Calculated properties

1. Ag2MnSnS4 (space group I-4, tetragonal): r2SCAN mean force-constant self-term for Ag 42 N/m, mean force-constant self-term for Mn 107 N/m, mean force-constant self-term for Sn 217 N/m, mean force-constant self-term for S 125 N/m
2. B13C2 (space group R-3m, rhombohedral): r2SCAN mean force-constant self-term for B 327 N/m, mean force-constant self-term for C 536 N/m